* orthorhombic Ta2O5 in Cmmm, orthorhombic: r²SCAN lattice constant a 3.838 Å, lattice constant b 13.03 Å, lattice constant c 3.858 Å
* orthorhombic Zr6C2O(0 1 0) surface in Pnnm, orthorhombic, 5.6 Å film: HSE06 (remark: doubtful: it includes the strain energy of another functional's geometry) surface energy 2.30 J/m2
* monoclinic CdHg2Zn2Te5(1 0 0) surface in C2, monoclinic, 20.0 Å film: AM05 (remark: doubtful: it includes the strain energy of another functional's geometry) surface energy 0.46 J/m2
* tetragonal NdNi2P2(1 0 0) surface in I4/mmm, tetragonal, 3.9 Å film: MS-PBEl work function 3.41 eV